| Crystal | Theory | Remark | Upper-bound log10 k(p→∞) at 200 °C, with k in s⁻¹ | Upper-bound log10 k(p→∞) at 300 °C, with k in s⁻¹ | Upper-bound log10 k(p→∞) at 400 °C, with k in s⁻¹ |
|---|---|---|---|---|---|
| gas-phase reaction ZrCl(NH2)3 → ZrCl(NH2)2 + NH2 | a collision-limit estimate on ωB97M(2)//PBE0-D3(BJ) | not checked against measurements | -27.8 | -19.8 | -14.2 |